Computed values

crystal, space group, system, theory, computed band-gap energy [eV], measured
Y2O3, P6/mmm, on the lattice of La2O3, r²SCAN+rVV10, 2.19, unstrained Y2O3 (Ia-3): band gap 5.5 eV